DFT results

## amorphous InGaZnO4 of low density (5.24 g/cm³), O atom (bonded to 2 In, 1 Ga and 1 Zn; 3.39 Å from the defect) at interstitial H (charge +1; as a hydroxyl; nearest metals Zn at 2.4 Å, In at 2.6 Å, In at 2.9 Å, In at 3.1 Å and Ga at 3.2 Å)
LAK on r2SCAN geometries results
remark: such values missed their lab check; a learned potential made the glass
quadrupole coupling C_Q of ¹⁷O: -3.35 MHz

## amorphous Al2O3 with 7.2 OH per nm², reaction [C2H5O]* + Mo(cht)(CO)3 → [C2H5O]Mo(cht)(CO)2* + CO (Mo(cht)(CO)3 = tricarbonyl(cycloheptatriene)molybdenum) at a full inhibitor layer of ethanol (bound by EtOH + OH* → C2H5O* + H2O; 5.4 per nm²), 1.11 nm² cell, gas at 10 Pa
transition-state theory on rev-vdW-DF2//r2SCAN+rVV10 results
remark: not checked against measurements; a spectator ligand has slipped on or left its metal; an unconfirmed saddle; one patch of a glass that a learned potential made; the separated products may be too high; the slab has a lower form; with estimated vibrations
log10 of the net rate per site in s⁻¹, ignoring competing reactions (150 °C): -27.7
log10 of the net rate per site in s⁻¹, ignoring competing reactions (250 °C): -22.8
log10 of the net rate per site in s⁻¹, ignoring competing reactions (350 °C): -19.5

## clean TiN(100) surface, reaction TiCl4 → TiCl3* + Cl* at a full inhibitor layer of acetylacetone (enol) (bound by Hacac → C5H7O2* + ½ H2; 3.4 per nm²), less one molecule per cell,, lateral cell area 1.78 nm², under 10 Pa of gas
transition-state theory on optB88-vdW//r2SCAN+rVV10 results
remark: not checked against measurements; from a constrained structure, not a true saddle; the adsorbed precursor is ionized, so this holds only at about one per cell; the rate leaves out the wait in a deeper state, so may be far too fast; the top may be a constrained point on the way into the layer; with estimated vibrations
log10 of the rate constant of the reaction from the adsorbed state in s⁻¹ (250 °C): 10.8

## Si in Fd-3m, cubic, vanadium impurity on a silicon site at a pure-edge Lomer dislocation, Burgers vector 1/2⟨110⟩, line along ⟨110⟩, glide plane (001), core structure: 5/7 ring, one defect per 15.4 Å of line
r2SCAN meta-GGA results
remark: this method missed its lab check; the crystal between the cell's cores is strongly sheared
binding energy to the dislocation (positive if they attract, Fermi level 0.21 eV above the valence band): 1.15 eV
binding energy to the dislocation (positive if they attract, Fermi level 0.54 eV above the valence band): 1.15 eV

## bare Ru(0001), C atom (in C8H10O2Ru; bonded to 3 C and Ru; one of 2 alike) of the adsorbed product of the step Ru(dmbd)(CO)3 → Ru(dmbd)(CO)2* + CO* (dmbd = 2,3-dimethylbutadiene), coverage 0.99 per nm²
PBEsol ΔSCF on r2SCAN+rVV10 geometries results
remark: its lab check passed, but had no case like this; the product may have lower forms; a charge-transfer final state, so the main line may lie higher
core-level C 1s binding energy (from the Fermi level, calibrated to one measured line): 284.70 eV

## 180° DW on (110) in o-HfO2 (Pca21), a twin that exchanges a and b, by the operation (b,a,-c)
r2SCAN+rVV10 results
remark: not checked against measurements
calculated band gap (of a single domain, on the supercell's k-mesh): 4.99 eV
calculated band gap (with the walls, on the supercell's k-mesh): 4.62 eV
valence band edge relative to a single domain's: 0.21 eV
conduction band edge relative to a single domain's: -0.17 eV

## normal-density amorphous SiO2 generated by bond switching, one CO2 molecule, in the ring of 8 Si and 8 O atoms forming one cell's bottleneck, centred 2.42 Å from the nearest atom of the undisturbed network, closest approach 2.63 Å (O to O)
transition-state theory on r2SCAN+rVV10 results
remark: not checked against measurements; the glass is a bond-switching model; uncertain by an order of magnitude or more; a real film may be far more permeable
log10 of the permeability in mol/(m s Pa) (that cell's, dilute gas, 200 °C): -16.7
log10 of the permeability in mol/(m s Pa) (that cell's, dilute gas, 400 °C): -16.3
log10 of the permeability in mol/(m s Pa) (that cell's, dilute gas, 900 °C): -15.7

## elementary step CF3* + * → CF2* + F* on Rh(211)
rev-vdW-DF2 results
remark: not checked against measurements
reaction energy (each species adsorbed separately): -0.81 eV

## CH3CO* + O* → CH2CO* + OH* on Mo(110)
optB88-vdW//rev-vdW-DF2 results
remark: not checked against measurements
reaction energy (each species adsorbed separately): 0.92 eV

## BSG (Si30B8O72, B:Si = 4:15), reaction Si-O + H2O → Si-OH + H-O of one molecule with one Si-O bond, min. found across such bonds
r2SCAN+rVV10 results
remark: barely checked against measurements; the glass is a bond-switching model; probably about 0.2 eV too low, to judge by coupled cluster on molecules
transition-state energy (relative to the free gas and the empty glass): 0.34 eV

## IrH(PF3)4(g) + 1/6 CH3CH(CH3)OH(g) → Ir(s) + 4 PF3(g) + 1/2 CH4(g) + 1/6 H2O(g)
CCSD(T) with measured sublimation enthalpies results
reaction enthalpy at 298 K: 2.24 eV

## gaseous SnH2F, name: fluorodihydridotin
PBE0-D3(BJ)//ωB97X-D3(BJ) results
remark: not checked against measurements
vertical ionization energy: 9.06 eV
adiabatic ionization energy: 8.08 eV
vertical electron affinity: 1.69 eV
adiabatic electron affinity: 2.29 eV
anion vertical detachment energy: 2.70 eV

## gas-phase reaction Ti(NMe2)4 + H2S → Ti(NMe2)3(SH) + HNMe2
ωB97M-V//PBE0-D3(BJ) results
remark: not checked against measurements; the barrier from the reactants' complex may be much higher
activation enthalpy at 298 K (one step, from separated reactants): 5.1 kJ/mol
Gibbs energy of activation at 298 K and 1 bar (one step, from separated reactants): 50 kJ/mol
Gibbs energy of activation at 500 K and 1 bar (one step, from separated reactants): 81 kJ/mol
Gibbs energy of activation at 700 K and 1 bar (one step, from separated reactants): 111 kJ/mol

## a rearranged form of bare β-Si3N4(0001), after replacing 5.3 N per nm² by 3 F each, 1.50 nm² cell
r2SCAN+rVV10 results
remark: a rebuilt layer, which a real surface needn't reach; from a provisional projection
mean ICOHP of the intact back bonds to N before the modification (surface Si bonded to 1 F of the added atoms): -7.99 eV
mean ICOHP of the intact back bonds to N after the modification (surface Si bonded to 1 F of the added atoms): -8.32 eV

## amorphous phase of In-Ga-Zn-O with 1:2:1 cation stoichiometry, O atom (bonded to 3 Ga; 3.98 Å from the defect) at an O vacancy holding two H (charge +2; as one H on metal and a hydroxyl; the missing O was bonded to 1 Ga and 3 Zn; nearest metals Zn at 1.8 Å, Zn at 1.9 Å, Zn at 2.1 Å, Ga at 2.4 Å and In at 3.4 Å)
r2SCAN meta-GGA results
remark: not checked against measurements; a learned potential made the glass; without the cell's charged background, about 0.2 eV higher per unit of positive charge; with the core hole its sign may differ
initial-state O 1s binding-energy shift (relative to its element's mean in the defect-free film): 0.59 eV
initial-state O 1s binding-energy shift (relative to the same atom without the defect): 0.05 eV